| compound | symmetry | system | functional | remark | electron effective mass [m_0] |
|---|---|---|---|---|---|
| Cs2SiCl3F3 | Fmm2 | - | AM05 | - | 0.58 |
| SnGeSi8C10 | C222 | - | GLLB-SC | - | 0.32 |
| ordered MgTe0.25Se0.75 | P-43m | - | r2SCAN+D3(BJ) | - | 0.25 |
| Li4GeS4 | Cmcm | - | rSCAN | - | 0.66 |
| Hf2TiSnO8 | Cm | - | DFT-PBEsol | doubtful | 1.31 |
| gallium monotelluride (GaTe) | R3m | two-dimensional crystal, 2 layers | SCAN | - | 0.27 |
| MgCdIn4O8 | F-43m | - | WC | - | 0.20 |
| K4AgAuSbAs | Cm | - | DFT-PBEsol | - | 0.32 |
| Pb3HfZrTiO9 | Cm | - | DFT-PBE | doubtful | 1.29 |
| BPS4 | I-4 | - | DFT-PBEsol | - | 2.06 |
| CsPbI2Cl | P4/mmm | - | DFT (r2SCAN) | - | 0.19 |
| YSc2InN4 | I-4m2 | - | RPBE | - | 0.30 |
| Nb4Co4Sn3Pb | P-43m | - | PW91 | - | 1.42 |
| ordered Sc0.6Al0.4N | C2/m | - | DFT (LDA) | doubtful | 0.31 |
| Ta3NbN4O4 | Cm | - | vdW-DF-cx | doubtful | 0.92 |
| 2H-stannic sulfide | - | two-dimensional crystal, 1 layer | PBEsol+D3(BJ) | - | 0.37 |
| BeHgZn2Se2Te2 | Pmm2 | - | DFT-PBEsol | - | 0.07 |
| Mg4H2O5 | P-3m1 | two-dimensional crystal, 2 layers | DFT (LDA) | - | 0.87 |
| diboron trioxide (B2O3) | R-3c | two-dimensional crystal, 2 layers | r2SCAN+rVV10 | - | 0.60 |
| CsKGe2I6 | R3m | - | rSCAN | - | 0.33 |
| LiBiCl4 | C2/m | - | LDA (VWN) | - | 0.71 |
| Cd3HgZnTe5 | Cm | - | DFT (r2SCAN) | - | 0.08 |
| Ag3CuI4 | P-43m | - | DFT-PBEsol | - | 0.15 |
| TlGaTeSe | Ima2 | - | WC | doubtful: the gap is so narrow that the bands may be inverted | 0.40 |
| yttrium orthoniobate (YNbO4) | P2_1 | - | DFT-PBEsol | - | 1.48 |
| InAlGa2O6 | R3 | - | PBE+D3(BJ) | - | 0.23 |
| magnesium metagermanate (MgGeO3) | Cm | - | mBJ | - | 0.41 |
| Ge2BiSb3Te8 | Pm | two-dimensional crystal, 1 layer | DFT (LDA) | doubtful: the gap is so narrow that the bands may be inverted | 0.09 |
| Cs3KCl2I2 | I4/mmm | - | DFT (r2SCAN) | - | 0.41 |
| AgAlSeS | I2_12_12_1 | - | WC | - | 0.16 |
| ε-indium(II) selenide | P-6m2 | two-dimensional crystal, 1 layer | vdW-DF2 | - | 0.18 |
| Li4Hf2MoWO12 | C2 | - | DFT-PBE | doubtful | 6.29 |